Simulation summary

When Te incorporated on the As sublattice (next to 2 Ga and 2 In) in monoclinic InGa5P4As2 (space group No. 6) (1 in every 4 substituted) is calculated with DFT-HSE06, the calculated energy of the lowest unoccupied state relative to the highest occupied state is 0.000 eV.

We ran PBE0 on rhombohedral CdCrF6 (cadmium chromium fluoride) (space group No. 148) and found that its calculated energy of the lowest unoccupied state relative to the highest occupied state is 3.855 eV and its maximum local spin moment is 1.930 μ_B.

When a neutral C interstitial in Ba3Rh2BiO9 (space group P-3m1) (30-atom cell) is calculated with DFT-HSE06, the calculated energy of the lowest unoccupied state relative to the highest occupied state is 0.000 eV.

When a neutral As antisite on the In site (site 7 of 7) in monoclinic In7GaAsSb7 (space group No. 8) (48-atom host supercell) is calculated with optPBE-vdW, the calculated energy of the lowest unoccupied state relative to the highest occupied state is 0.000 eV.

We ran DFT-PBEsol on Cu incorporated on the Sn sublattice in Sr2PbO4-type cadmium orthostannate (1 in every 4 substituted) and found that its calculated energy of the lowest unoccupied state relative to the highest occupied state is 0.068 eV.

When a neutral O vacancy (site 1 of 2) in Na5PuO6 (space group C2/m) (36-atom cell) is calculated with DFT-HSE06, the calculated energy of the lowest unoccupied state relative to the highest occupied state is 1.330 eV, the total spin moment ms of the cell is 5 μ_B and the maximum local spin moment is 2.624 μ_B.

When F incorporated on the O sublattice (site 2 of 2) in orthorhombic NaHgPO4 (space group No. 63) (1 in every 16 substituted) is calculated with DFT-HSE06, the calculated energy of the lowest unoccupied state relative to the highest occupied state is 0.000 eV.

When cubic zinc nitride is calculated with DFT (LDA), the calculated energy of the lowest unoccupied state relative to the highest occupied state is 0.000 eV.

We ran WC on a neutral missing As atom (site 4 of 5) in monoclinic Al2B4PAs5 (space group No. 8) (36-atom host supercell) and found that its calculated energy of the lowest unoccupied state relative to the highest occupied state is 0.000 eV.

We ran DFT-HSE06 on Ni substituting for Al in beta-Al2TiO5 (space group Cmcm) (12.5% Ni) and found that its calculated energy of the lowest unoccupied state relative to the highest occupied state is 2.780 eV, its total spin moment ms of the cell is 1 μ_B and its maximum local spin moment is 0.894 μ_B.

We ran DFT-HSE06 on Na substituting for Ge in Cu2ZnGeTe4 (space group I-4) (1 in 4) and found that its calculated energy of the lowest unoccupied state relative to the highest occupied state is 0.000 eV.

When a neutral Se antisite on the Sn site in monoclinic SnGeSSe3 (space group No. 12) (24-atom host supercell) is calculated with optB86b-vdW, the calculated energy of the lowest unoccupied state relative to the highest occupied state is 0.057 eV.

When a neutral Ag antisite on the Pd site (6-fold site) in monoclinic PdAgO2 (palladium silver oxide) (space group No. 12) (24-atom host supercell) is calculated with DFT-HSE06, the calculated energy of the lowest unoccupied state relative to the highest occupied state is 0.000 eV.

We ran DFT-PBEsol on a neutral In antisite on the Sb site (next to 1 Al and 3 In) in monoclinic In3Al2AsSb4 (space group No. 5) (30-atom host supercell) and found that its calculated energy of the lowest unoccupied state relative to the highest occupied state is 0.000 eV.

We ran DFT-PBEsol on In5P4Sb (space group Cm) and found that its calculated energy of the lowest unoccupied state relative to the highest occupied state is 0.000 eV.

We ran DFT-HSE06 on Pt incorporated on the Tl sublattice (site 1 of 2) in rhombohedral Tl2HgGeBr6 (space group No. 146) (1 in every 6 substituted) and found that its calculated energy of the lowest unoccupied state relative to the highest occupied state is 1.411 eV, its total spin moment ms of the cell is 1 μ_B and its maximum local spin moment is 0.517 μ_B.

We ran DFT-HSE06 on a neutral Ge-on-S antisite (next to 1 Cr, 1 Cu and 2 Ge) in CuCrGeS4 (space group C2/m) (28-atom cell) (remark: doubtful: the moment doesn't fit the electron count, so bands are partly filled on this k-mesh) and found that its calculated energy of the lowest unoccupied state relative to the highest occupied state is 0.000 eV, its total spin moment ms of the cell is 1.75 μ_B and its maximum local spin moment is 3.157 μ_B.

When an ultrathin sheet of ZrTiI4 (zirconium titanium iodide) is calculated with r2SCAN+D3(BJ)-ATM, the calculated energy of the lowest unoccupied state relative to the highest occupied state is 0.332 eV.

We ran DFT-HSE06 on Sn incorporated on the As sublattice in monoclinic FrAu2As (francium gold arsenide) (space group No. 11) (1 in every 8 substituted) and found that its calculated energy of the lowest unoccupied state relative to the highest occupied state is 0.000 eV.

When a neutral missing As atom in hexagonal SrAuAs (strontium gold arsenide) (space group No. 194) (24-atom host supercell) is calculated with DFT-PBEsol (remark: doubtful: the moment doesn't fit the electron count, so bands are partly filled on this k-mesh), the calculated energy of the lowest unoccupied state relative to the highest occupied state is 0.000 eV.

We ran PBEsol+D3(BJ) on Ge incorporated on the Sb sublattice in trigonal Ga6As5Sb (space group No. 156) (1 in every 4 substituted) (remark: doubtful: the moment doesn't fit the electron count, so bands are partly filled on this k-mesh) and found that its calculated energy of the lowest unoccupied state relative to the highest occupied state is 0.000 eV.

When Se incorporated on the As sublattice in orthorhombic RbNaPtAs2 (rubidium sodium platinum arsenide) (space group No. 63) (1 in every 16 substituted) is calculated with N12, the calculated energy of the lowest unoccupied state relative to the highest occupied state is 0.000 eV.

When a neutral H interstitial in LiSrCrF6 (space group P312) (27-atom cell) is calculated with DFT-HSE06, the calculated energy of the lowest unoccupied state relative to the highest occupied state is 3.065 eV, the total spin moment ms of the cell is 10 μ_B and the maximum local spin moment is 3.695 μ_B.

When orthorhombic osmium tetrabromide (space group No. 65) is calculated with rev-vdW-DF2, the calculated energy of the lowest unoccupied state relative to the highest occupied state is 0.083 eV.

We ran DFT-HSE06 on In incorporated on the Si sublattice (site 6 of 6) in triclinic PdSi3P2 (space group No. 1) (1 in every 18 substituted) and found that its calculated energy of the lowest unoccupied state relative to the highest occupied state is 0.000 eV.

We ran DFT-HSE06 on a neutral missing In atom (next to 3 As and 1 Sb) in orthorhombic In4As3Sb (space group No. 25) (32-atom host supercell) and found that its calculated energy of the lowest unoccupied state relative to the highest occupied state is 0.000 eV.

When a neutral H vacancy (site 1 of 2) in CaH4SeO6 (space group C2/c) (24-atom cell) is calculated with PBEsol+SOC, the calculated energy of the lowest unoccupied state relative to the highest occupied state is 0.662 eV.

When Pd incorporated on the Mo sublattice in wolframite-type magnesium molybdate (1 in every 4 substituted) is calculated with DFT (LDA), the calculated energy of the lowest unoccupied state relative to the highest occupied state is 0.065 eV.

When a neutral missing Te atom (site 1 of 4) in monoclinic WMo3S4Te4 (space group No. 8) (24-atom host supercell) is calculated with DFT-HSE06 (remark: doubtful: the run may have ended in a false, metastable or unconverged electronic or spin state), the calculated energy of the lowest unoccupied state relative to the highest occupied state is 0.000 eV, the total spin moment ms of the cell is 0.500 μ_B and the maximum local spin moment is 0.592 μ_B.

When P incorporated on the Ge sublattice (site 3 of 6) in orthorhombic SnSiGe2 (space group No. 25) (1 in every 16 substituted) is calculated with PBEsol+D3(BJ), the calculated energy of the lowest unoccupied state relative to the highest occupied state is 0.000 eV.

When a neutral Hg-on-Mg antisite in MgHg2STe2 (space group Cm) (36-atom cell) is calculated with WC, the calculated energy of the lowest unoccupied state relative to the highest occupied state is 0.088 eV.

We ran MS-PBEl on In6AlP6Sb (space group R3m) and found that its calculated energy of the lowest unoccupied state relative to the highest occupied state is 0.000 eV.